Calculated properties

Formula, Symmetry, Functional, σ_abs/V for a small spherical nanoparticle in water at λ = 400–700 nm [μm²/μm³], σ_abs/V for a small spherical nanoparticle in water at λ = 700–1350 nm [μm²/μm³]
Sr2CaMg5, No. 139, r²SCAN, 28, 5.4
CuAl2S4, No. 121, r²SCAN, 3.5, 12
Ba2Ag3In5, P-4m2, r²SCAN, 19, 5.2
TiTaB4, No. 71, r²SCAN, 18, 5.2
RhPd6Pt, No. 123, r²SCAN, 12, 2.5
Mg4PdAg5, No. 12, r²SCAN, 24, 0.98
Ba2CaPtO6, No. 225, r²SCAN, 9.2, 10
Sn6As5, No. 12, r2SCAN+rVV10, 8.8, 3.0
WNi4Pd3, I4/mmm, r²SCAN, 10, 2.8
NiRu2Ir6, No. 12, r²SCAN, 6.7, 1.7
TiNbMnCo, P4mm, r²SCAN, 7.4, 3.7
ScGaAl2, P4/mmm, r²SCAN, 8.8, 5.1
La2Ni3ZnSn4, No. 115, r²SCAN, 16, 8.0
Zr5Sn, P-62m, r²SCAN, 13, 3.8
Zr3RuRh2Ga3, No. 189, r²SCAN, 8.6, 6.3
Y2Ru2Sn, No. 15, r²SCAN, 13, 4.0
ZrZn2, P63/mmc, r²SCAN, 17, 6.1
Hf4GaSnN2, P-6m2, r²SCAN, 13, 5.9
Zr6CuAg, No. 139, r²SCAN, 16, 3.7
SrCaPdZn, No. 160, r2SCAN+rVV10, 50, 7.6
Zr2Pt2In, No. 127, r²SCAN, 14, 4.5
Pt3Sb, No. 65, r²SCAN, 9.6, 3.5
ScMnFeC2, No. 119, r²SCAN, 16, 5.3
SrCaCuAs2, No. 36, r²SCAN, 7.5, 15